First-principles data

rev-vdW-DF2//r²SCAN+rVV10 gives the etch step (*O)3HfF + HCl(g) → (*O)2HfClF···*OH (HCl adding across the Hf-O back bond; Hf in place of the reacting Si atom) on hydroxylated (101) face of α-cristobalite (SiO$_2$) bearing 4.9 Q³ silanols per nm² (A$_{cell}$ = 1.63 nm²) (remark: not checked against measurements; a lower adsorbed state, with the proton already passed, may exist) an adsorption energy of the pre-reaction complex (negative if exothermic) of -0.43 eV. RPBE//r²SCAN+rVV10 predicts that the etch step (*Si)(*SiH)SiCl2 + HCl(g) → (*SiH)SiCl3 + *SiH (HCl breaking the Si-Si back bond; once the site has reacted with 1 HCl) on Si(110), with one H on each top Si atom (1.25 nm² cell) (remark: not checked against measurements) has an adsorption energy of the pre-reaction complex (negative if exothermic) of 0.03 eV and a reaction energy ΔE$_r$ (product relative to isolated reactants) of -1.89 eV.